Calculated properties

compound; space group; system; method; result; lab value
Br₄LiSb; P2/m, no. 10; pressure: 1 GPa; hybrid DFT (HSE06); computed smallest direct gap 2.673 eV; -
cubic perovskite barium titanate; -; uniaxial strain ε = +1.5% along [110]; GW (G0W0@PBE); computed band gap 2.96 eV; unstrained BaTiO3 (Pm-3m): band gap = 3.41 eV (thermal gap from high-temperature equilibrium conductivity (above 600 C), conductivity minimum vs PO2)